Computed values

RhAl(110)/wz-AlN(0001)/RhAl(110) stack in short circuit, 8 cation planes thick, CsCl-type RhAl strained to fit the film, abrupt single-domain model, polarized from bottom to top, with one N moved from the film's outermost layer into the electrode at the top interface, one per 83 Å², neutral cell
functional: RPBE on r2SCAN+rVV10 geometries
remark: not checked against measurements; the electrode is strained by up to 6.4%
energy to remove that N from the film and insert it into the electrode: 4.49 eV